First-principles data

Crystal & Symmetry & System & Theory & Workfunction [eV] \\
\hline
(150) LaPd surface & Cmcm & - & r²SCAN & 2.66 \\
(103) PrIrSn$_2$ surface & Immm & - & r²SCAN & 3.92 \\
(130) Ti$_3$TaN$_2$ surface & Cmcm & - & r²SCAN & 4.09 \\
(10$\bar{1}$2) NiAs-type NbS surface & - & - & r²SCAN+rVV10 & 3.69 \\
(10$\bar{1}$4) ZrNb$_2$Fe$_9$ surface & R$\bar{3}$m & - & r²SCAN & 3.93 \\
(111) Ti$_2$GaSb$_3$ surface & P$\bar{4}$m2 & - & r²SCAN & 4.43 \\
CaHfIr & P4/nmm & (001) surface & r²SCAN & 2.63 \\
(012) TiNiSi-type NbOsSi surface & - & - & r²SCAN & 4.36 \\
BiTe & P-3m1 & (0001) surface & rev-vdW-DF2 & 4.76 \\
Sc6Co2Al & Immm & (100) surface & r²SCAN & 2.87 \\
(110) MnRhGe surface & Ima2 & - & r²SCAN & 4.27 \\
(001) Gd$_4$C$_2$I$_5$ surface & Immm & - & r²SCAN & 2.92 \\
tetragonal Ni2TbSb2 & P4/nmm & (100) face, non-spin-polarized & r²SCAN & 4.22 \\
(123) Y$_3$Ag$_3$Ga$_8$ surface & Immm & - & r²SCAN & 4.20 \\
(010) TiV$_2$Mo surface & Immm & - & r²SCAN & 4.58 \\
Pd5Se2 & C2/c & (111) surface & r²SCAN & 4.93 \\